Computed values

With PBE0-D3(BJ)//ωB97X-D3(BJ), we obtain for the gas-phase dissociative ionization e⁻ + GeH2(NMe3) → GeH(NMe3)⁺ + H + 2 e⁻ (remark: not checked against measurements) a thermochemical threshold at 0 K of 8.91 eV.
With PBE0-D3(BJ)//ωB97X-D3(BJ), we obtain for the gas-phase dissociative ionization e⁻ + TaCl4(NEt2) → TaCl4⁺ + NEt2 + 2 e⁻ (remark: not checked against measurements) a thermochemical threshold at 0 K of 10.35 eV.
Calculations on the gas-phase reaction e + NiO2 → NiO + O⁺ + 2e with B2GP-PLYP-D3(BJ)//ωB97X-D3(BJ) (remark: not checked against measurements; a ground state's spin is unsure; spin-contaminated) yield a thermochemical threshold at 0 K of 16.87 eV.
Calculations on the gas-phase dissociative ionization e⁻ + IrCp(CO)(py) → IrCp(py) + CO⁺ + 2 e⁻ (py: pyridine) with B2GP-PLYP-D3(BJ)//ωB97X-D3(BJ) (remark: not checked against measurements) yield a thermochemical threshold at 0 K of 15.35 eV.
Calculations on the gas-phase dissociative ionization e⁻ + GaMe2(vinyl) → GaMe2⁺ + C2H3 + 2 e⁻ with B2GP-PLYP-D3(BJ)//ωB97X-D3(BJ) (remark: not checked against measurements) yield a thermochemical threshold at 0 K of 9.51 eV.
With r²SCAN-D4//ωB97X-D3(BJ), we obtain for the gas-phase dissociative ionization e⁻ + BH2(SMe) → BH(SMe)⁺ + H + 2 e⁻ (remark: not checked against measurements) a thermochemical threshold at 0 K of 11.51 eV.
Calculations on the Ge(SiCl3)Cl2 + Cl⁻ channel of DEA to gaseous Ge(SiCl3)Cl3 with ωB97M-V//ωB97X-D3(BJ) (remark: not checked against measurements) yield a thermochemical threshold at 0 K of 0.24 eV.
Calculations on the gas-phase ion-pair formation e⁻ + CH3CHF2 → CHF2CH2⁺ (rearranged) + H⁻ + e⁻ (parent molecule: 1,1-difluoroethane) with PBE0-D3(BJ)//ωB97X-D3(BJ) (remark: not checked against measurements) yield a thermochemical threshold at 0 K of 11.26 eV.
Calculations on the gas-phase reaction e + SnF2(OH)2 → SnF(OH)2 + F⁺ + 2e with ωB97M-V//ωB97X-D3(BJ) (remark: not checked against measurements) yield a thermochemical threshold at 0 K of 22.13 eV.
With PBE0-D3(BJ)//ωB97X-D3(BJ), we obtain for the gas-phase ion-pair formation e⁻ + SiH(NMe2)3 → SiH(NMe2)2⁺ + NMe2⁻ + e⁻ (remark: not checked against measurements) a thermochemical threshold at 0 K of 9.02 eV.
With r²SCAN-D4//ωB97X-D3(BJ), we obtain for the gas-phase dissociative ionization e⁻ + MoO(OMe)2 → MoO(OMe)⁺ + OCH3 + 2 e⁻ (remark: not checked against measurements; a ground state's spin is unsure) a thermochemical threshold at 0 K of 11.36 eV.
With ωB97M-V//ωB97X-D3(BJ), we obtain for the gas-phase ion-pair formation e⁻ + GaH2(NEtMe) → GaH(NEtMe)⁺ + H⁻ + e⁻ (remark: not checked against measurements) a thermochemical threshold at 0 K of 8.97 eV.
With CCSD(T)//ωB97X-D3(BJ), we obtain for the gas-phase DI channel e⁻ + SiF2(NH3) → 2e⁻ + SiF(NH3)⁺ + F (remark: not checked against measurements) a thermochemical threshold at 0 K of 12.43 eV.
With r²SCAN-D4//ωB97X-D3(BJ), we obtain for the gas-phase electron-impact dissociative ionization e + Ga(OAc)3 → Ga(OAc)2⁺ + OAc + 2e (remark: not checked against measurements) a thermochemical threshold at 0 K of 10.77 eV.
Calculations on dissociative electron attachment to gas-phase ZrF4 yielding ZrF3⁻ + F with ωB97M-V//ωB97X-D3(BJ) (remark: not checked against measurements) yield a thermochemical threshold at 0 K of 5.70 eV.
Calculations on the gas-phase electron-impact dissociative ionization e + AsH2(CF3) → AsH2⁺ + CF3 + 2e with B2GP-PLYP-D3(BJ)//ωB97X-D3(BJ) (remark: not checked against measurements) yield a thermochemical threshold at 0 K of 11.98 eV.
With ωB97M-V//ωB97X-D3(BJ), we obtain for the gas-phase ion-pair formation e⁻ + TiF4(SMe2) → TiF3(SMe2)⁺ + F⁻ + e⁻ (remark: not checked against measurements) a thermochemical threshold at 0 K of 9.06 eV.
With CCSD(T)//ωB97X-D3(BJ), we obtain for the gas-phase dissociative electron attachment e⁻ + tBuBr → tBu⁻ + Br (parent molecule: tert-butyl bromide) (remark: not checked against measurements) a thermochemical threshold at 0 K of 2.99 eV.
With r²SCAN-D4//ωB97X-D3(BJ), we obtain for the gas-phase ion-pair formation e⁻ + GeH3(OSiMe3) → GeH2(OSiMe3)⁺ + H⁻ + e⁻ (remark: not checked against measurements) a thermochemical threshold at 0 K of 9.82 eV.
With B2GP-PLYP-D3(BJ)//ωB97X-D3(BJ), we obtain for the gas-phase dissociative ionization e⁻ + ZnMe(hfac) → ZnMe + hfac⁺ (rearranged) + 2 e⁻ (hfac: hexafluoroacetylacetonato) (remark: not checked against measurements) a thermochemical threshold at 0 K of 14.60 eV.
With PBE0-D3(BJ)//ωB97X-D3(BJ), we obtain for the gas-phase dissociative ionization e⁻ + InMe(hfac) → InMe⁺ + hfac + 2 e⁻ (hfac: hexafluoroacetylacetonato) (remark: not checked against measurements) a thermochemical threshold at 0 K of 10.02 eV.
With r²SCAN-D4//ωB97X-D3(BJ), we obtain for the gas-phase dissociative ionization e⁻ + SeEtF → SeEt + F⁺ + 2 e⁻ (remark: not checked against measurements) a thermochemical threshold at 0 K of 21.00 eV.
With B2GP-PLYP-D3(BJ)//ωB97X-D3(BJ), we obtain for the gas-phase dissociative electron attachment e⁻ + nHexNH2 → CH3CH2CH2CH2CH2CH2NH + H⁻ (parent molecule: hexylamine) (remark: not checked against measurements) a thermochemical threshold at 0 K of 3.64 eV.
With B2GP-PLYP-D3(BJ)//ωB97X-D3(BJ), we obtain for the gas-phase ion-pair formation e⁻ + TeH(SH) → Te(SH)⁺ + H⁻ + e⁻ (remark: not checked against measurements; a ground state's spin is unsure) a thermochemical threshold at 0 K of 10.43 eV.